RPBE run on YTaSi2 (space group Pmc21), (010) surface, 5.3 Å film finished: electron work function = 3.3 eV
rSCAN run on NbP (110) surface (space group I4₁md), slab thickness = 5.9 Å finished: electron work function = 3.9 eV